compound	system	method	calculated smallest direct gap [eV]	measured
(112̄0)-oriented wurtzite GaAs surface	10.1 Å film	PBE	1.127	bulk GaAs (sphalerite, F-43m): band gap 1.43 eV (at Γ)
(110)-oriented cubic GaP surface	15.6 Å film	HSE06@PBE	2.510	bulk GaP (F-43m): smallest direct gap 2.78 eV (298 K, at zone centre)